Pbcn HfO$_2$ (100) slab in vacuum (6 cation layers), indexing cell: 4.9 × 5.7 × 5.2 Å, in-plane lattice: relaxed, reference area: as cut, surfaces: bare
functional: r2SCAN+rVV10
remark: not checked against measurements
lower principal in-plane strain from the bulk's lattice (positive if tensile): 1.22 %
higher principal in-plane strain from the bulk's lattice (positive if tensile): 2.83 %
energy gained by relaxing the in-plane lattice: 19.5 meV per cation